Simulation summary

monoclinic Hg2Be3Se3Te2 in Cm, uniaxially strained by -2% along [010] by TASK -> calculated lowest direct bandgap 1.202 eV